According to HSE06 at r2SCAN's lattice, a Sr–Si defect pair (Sr_Hf–Si_Hf) in ZrHfO₄ in Pc, No. 7 (C1-symmetric defect in the -2 charge state, polar orthorhombic host with alternating hafnium and zirconium (001) planes) has an average Si–O bond length over 4 bonds to the defect Si of 1.670 Å.
At the r²SCAN level, a Si–Si defect pair (Si_In–Si_In) in bixbyite In₂O₃ (q = +2, point group C1) (remark: further local modes may be missing) shows an average distance to 4 neighbouring O atoms from the defect Si whose closest O is further away of 1.687 Å, an avg. Si–O separation (4 O neighbours, Si of the defect nearer to its closest O) of 1.684 Å and a total spin magnetic moment of 0 Bohr magnetons.
According to HSE06 at r2SCAN's lattice, an Y–Si defect pair (Y_Hf–Si_Hf) in ferroelectric orthorhombic HfO₂ (q = -1, point group C1) has an average Si–O bond length over 4 bonds to the defect Si of 1.691 Å.